HSEsol run on rhombohedral perovskite LaAlO3, Sr dopant on a La site (Sr_La), lowest-energy configuration for each charge state (remark: rough, as the host's stress is far from linear; not checked against measurements) finished: lowest principal value of the force dipole tensor at defect charge q = -1, Fermi level at the top of the valence band (positive when it dilates the crystal) = -0.2 eV, elastic dipole tensor, middle principal component, q = -1, EF at VBM, positive if the defect expands the lattice = -0.2 eV, highest elastic dipole principal value for the defect with charge -1, Fermi level at the top of the valence band (expansion positive) = 1.3 eV
HSE06 run on cubic Y2O3 [Ia-3], Al–O complex (Al_Y–O_i), lowest-energy configuration for each charge state (remark: not checked against measurements) finished: lowest principal value of the force dipole tensor at defect charge q = +2, Fermi level at the top of the valence band (positive when it dilates the crystal) = -8.9 eV, elastic dipole tensor, middle principal component, q = +2, EF at VBM, positive if the defect expands the lattice = -4.6 eV, highest elastic dipole principal value for the defect with charge +2, Fermi level at the top of the valence band (expansion positive) = 4.6 eV
r2SCAN run on monoclinic Ga2O3, vanadium dopant on a Ga site, lowest-energy configuration for each charge state (remark: not checked against measurements) finished: lowest principal value of the force dipole tensor at defect charge q = +2, Fermi level at the top of the valence band (positive when it dilates the crystal) = 0.5 eV, elastic dipole tensor, middle principal component, q = +2, EF at VBM, positive if the defect expands the lattice = 2.3 eV, highest elastic dipole principal value for the defect with charge +2, Fermi level at the top of the valence band (expansion positive) = 3.1 eV
DD-r2SCAN run on hafnon (HfSiO4), P–Ti complex (P_Si–Ti_Hf), lowest-energy configuration for each charge state (remark: the supercell may bias an open shell's anisotropy; not checked against measurements) finished: P_min (q = 0), lowest principal value of the elastic dipole tensor Pij (P > 0 for expansion) = -7.5 eV, middle principal value of the elastic dipole tensor Pij at q = 0 (positive = expands the crystal) = -4.5 eV, largest principal value of the elastic dipole tensor in charge state 0 (positive for lattice expansion) = -4.3 eV
HSE06 run on corundum (Al2O3), Y–Zn complex (Y_Al–Zn_Al), lowest-energy configuration for each charge state (remark: not checked against measurements) finished: lowest principal value of the force dipole tensor at defect charge q = -1, Fermi level at the top of the valence band (positive when it dilates the crystal) = 20.6 eV, elastic dipole tensor, middle principal component, q = -1, EF at VBM, positive if the defect expands the lattice = 35.2 eV, highest elastic dipole principal value for the defect with charge -1, Fermi level at the top of the valence band (expansion positive) = 39.4 eV
PBEsol run on BN [F-43m], Zr on B's site next to a vacancy of B, in the lowest form on its migration path (remark: not checked against measurements) finished: lowest principal value of the force dipole tensor at defect charge q = -2, Fermi level at the top of the valence band (positive when it dilates the crystal) = 13.9 eV, elastic dipole tensor, middle principal component, q = -2, EF at VBM, positive if the defect expands the lattice = 45.0 eV, highest elastic dipole principal value for the defect with charge -2, Fermi level at the top of the valence band (expansion positive) = 56.5 eV
r2SCAN run on HfZrO4 [Pc], Ta on Hf's site next to Y on Hf's site, an ordered alloy, in its lowest form at each charge (remark: the supercell may bias an open shell's anisotropy; not checked against measurements) finished: lowest principal value of the force dipole tensor at defect charge q = -1, Fermi level at the top of the valence band (positive when it dilates the crystal) = 4.2 eV, elastic dipole tensor, middle principal component, q = -1, EF at VBM, positive if the defect expands the lattice = 7.3 eV, highest elastic dipole principal value for the defect with charge -1, Fermi level at the top of the valence band (expansion positive) = 10.8 eV
r2SCAN run on diamond-cubic Ge [Fd-3m], Ga on Ge's site next to Sb on Ge's site, in its lowest form at each charge finished: P_min (q = 0), lowest principal value of the elastic dipole tensor Pij (P > 0 for expansion) = 5.1 eV, middle principal value of the elastic dipole tensor Pij at q = 0 (positive = expands the crystal) = 5.4 eV, largest principal value of the elastic dipole tensor in charge state 0 (positive for lattice expansion) = 5.4 eV
HSE06 run on ZnO, Cr dopant on a Zn site (Cr_Zn), lowest-energy configuration for each charge state (remark: not checked against measurements) finished: lowest principal value of the force dipole tensor at defect charge q = +1, Fermi level at the top of the valence band (positive when it dilates the crystal) = -0.7 eV, elastic dipole tensor, middle principal component, q = +1, EF at VBM, positive if the defect expands the lattice = 1.2 eV, highest elastic dipole principal value for the defect with charge +1, Fermi level at the top of the valence band (expansion positive) = 4.9 eV
r2SCAN run on wurtzite BeO [P6_3mc], F–F complex (F_O–F_O), lowest-energy configuration for each charge state (remark: not checked against measurements) finished: lowest principal value of the force dipole tensor at defect charge q = -2, Fermi level at the top of the valence band (positive when it dilates the crystal) = 15.8 eV, elastic dipole tensor, middle principal component, q = -2, EF at VBM, positive if the defect expands the lattice = 17.3 eV, highest elastic dipole principal value for the defect with charge -2, Fermi level at the top of the valence band (expansion positive) = 42.2 eV
HSE06 run on beta-Si3N4 [P6_3/m], Ge–P complex (Ge_Si–P_Si), lowest-energy configuration for each charge state (remark: not checked against measurements) finished: lowest principal value of the force dipole tensor at defect charge q = -1, Fermi level at the top of the valence band (positive when it dilates the crystal) = 1.1 eV, elastic dipole tensor, middle principal component, q = -1, EF at VBM, positive if the defect expands the lattice = 10.0 eV, highest elastic dipole principal value for the defect with charge -1, Fermi level at the top of the valence band (expansion positive) = 16.6 eV
HSE06 run on cubic C [Fd-3m], Mg–N complex (Mg_C–N_C), lowest-energy configuration for each charge state finished: lowest principal value of the force dipole tensor at defect charge q = +1, Fermi level at the top of the valence band (positive when it dilates the crystal) = 25.6 eV, elastic dipole tensor, middle principal component, q = +1, EF at VBM, positive if the defect expands the lattice = 25.6 eV, highest elastic dipole principal value for the defect with charge +1, Fermi level at the top of the valence band (expansion positive) = 34.9 eV
r2SCAN run on AlN, B–Zr complex (B_Al–Zr_Al), lowest-energy configuration for each charge state (remark: not checked against measurements) finished: lowest principal value of the force dipole tensor at defect charge q = -1, Fermi level at the top of the valence band (positive when it dilates the crystal) = -3.8 eV, elastic dipole tensor, middle principal component, q = -1, EF at VBM, positive if the defect expands the lattice = 5.5 eV, highest elastic dipole principal value for the defect with charge -1, Fermi level at the top of the valence band (expansion positive) = 19.6 eV
DD-r2SCAN run on baddeleyite-type HfO2, In–Ti complex (In_Hf–Ti_Hf), lowest-energy configuration for each charge state (remark: not checked against measurements) finished: lowest principal value of the force dipole tensor at defect charge q = -1, Fermi level at the top of the valence band (positive when it dilates the crystal) = -7.2 eV, elastic dipole tensor, middle principal component, q = -1, EF at VBM, positive if the defect expands the lattice = -0.7 eV, highest elastic dipole principal value for the defect with charge -1, Fermi level at the top of the valence band (expansion positive) = 1.2 eV
HSE06 run on 4H-SiC, Re dopant on a Si site (Re_Si), lowest-energy configuration for each charge state (remark: not checked against measurements) finished: lowest principal value of the force dipole tensor at defect charge q = -1, Fermi level at the top of the valence band (positive when it dilates the crystal) = 9.6 eV, elastic dipole tensor, middle principal component, q = -1, EF at VBM, positive if the defect expands the lattice = 9.6 eV, highest elastic dipole principal value for the defect with charge -1, Fermi level at the top of the valence band (expansion positive) = 12.7 eV
DD-r2SCAN run on alpha-quartz GeO2, Mg dopant on a Ge site (Mg_Ge), lowest-energy configuration for each charge state (remark: not checked against measurements) finished: lowest principal value of the force dipole tensor at defect charge q = -2, Fermi level at the top of the valence band (positive when it dilates the crystal) = 0.0 eV, elastic dipole tensor, middle principal component, q = -2, EF at VBM, positive if the defect expands the lattice = 0.6 eV, highest elastic dipole principal value for the defect with charge -2, Fermi level at the top of the valence band (expansion positive) = 3.0 eV
RPBE run on rock salt ZrN, S dopant on a Zr site (S_Zr) (remark: not checked against measurements) finished: lowest eigenvalue of the elastic dipole tensor (positive for lattice expansion) = 9.4 eV, intermediate eigenvalue of the elastic dipole tensor (positive for lattice expansion) = 9.4 eV, P1 (elastic dipole principal values ordered P1 ≥ P2 ≥ P3, positive for dilatation of the crystal) = 10.8 eV
r2SCAN run on rock salt TaC [Fm-3m], N–vacancy complex (N_C–V_C), lowest-energy structure on the migration pathway (remark: a rival form or path lies close; not checked against measurements) finished: lowest eigenvalue of the elastic dipole tensor (positive for lattice expansion) = -5.8 eV, intermediate eigenvalue of the elastic dipole tensor (positive for lattice expansion) = -5.3 eV, P1 (elastic dipole principal values ordered P1 ≥ P2 ≥ P3, positive for dilatation of the crystal) = -5.0 eV
r2SCAN run on monoclinic ZrO2 [P21/c], Cl on O's site next to Ta on Zr's site, in its lowest form at each charge (remark: not checked against measurements) finished: lowest principal value of the force dipole tensor at defect charge q = -2, Fermi level at the top of the valence band (positive when it dilates the crystal) = 1.2 eV, elastic dipole tensor, middle principal component, q = -2, EF at VBM, positive if the defect expands the lattice = 12.6 eV, highest elastic dipole principal value for the defect with charge -2, Fermi level at the top of the valence band (expansion positive) = 26.8 eV
r2SCAN run on GaN, Mg–Zn complex (Mg_Ga–Zn_Ga), lowest-energy configuration for each charge state (remark: not checked against measurements) finished: lowest principal value of the force dipole tensor at defect charge q = -1, Fermi level at the top of the valence band (positive when it dilates the crystal) = 0.3 eV, elastic dipole tensor, middle principal component, q = -1, EF at VBM, positive if the defect expands the lattice = 6.6 eV, highest elastic dipole principal value for the defect with charge -1, Fermi level at the top of the valence band (expansion positive) = 8.8 eV
PBEsol run on α-Ti [P63/mmc], interstitial He, in the lowest form on its migration path (remark: a rival form or path lies close; this method missed its lab check) finished: lowest eigenvalue of the elastic dipole tensor (positive for lattice expansion) = 4.5 eV, intermediate eigenvalue of the elastic dipole tensor (positive for lattice expansion) = 4.5 eV, P1 (elastic dipole principal values ordered P1 ≥ P2 ≥ P3, positive for dilatation of the crystal) = 6.0 eV
HSE06 run on alpha-quartz SiO2, Al–B complex (Al_Si–B_Si), lowest-energy configuration for each charge state (remark: the pair may not be bound; not checked against measurements) finished: lowest principal value of the force dipole tensor at defect charge q = -2, Fermi level at the top of the valence band (positive when it dilates the crystal) = -3.2 eV, elastic dipole tensor, middle principal component, q = -2, EF at VBM, positive if the defect expands the lattice = -2.2 eV, highest elastic dipole principal value for the defect with charge -2, Fermi level at the top of the valence band (expansion positive) = 2.2 eV
r2SCAN run on InP, Be–O complex (Be_In–O_P), lowest-energy configuration for each charge state finished: lowest principal value of the force dipole tensor at defect charge q = +2, Fermi level at the top of the valence band (positive when it dilates the crystal) = 3.9 eV, elastic dipole tensor, middle principal component, q = +2, EF at VBM, positive if the defect expands the lattice = 5.8 eV, highest elastic dipole principal value for the defect with charge +2, Fermi level at the top of the valence band (expansion positive) = 10.1 eV
DD-r2SCAN run on Si, Au–B complex (Au_Si–B_Si), lowest-energy configuration for each charge state (remark: the spin is unsure; the pair may not be bound) finished: lowest principal value of the force dipole tensor at defect charge q = -1, Fermi level at the top of the valence band (positive when it dilates the crystal) = -9.1 eV, elastic dipole tensor, middle principal component, q = -1, EF at VBM, positive if the defect expands the lattice = -9.1 eV, highest elastic dipole principal value for the defect with charge -1, Fermi level at the top of the valence band (expansion positive) = -6.7 eV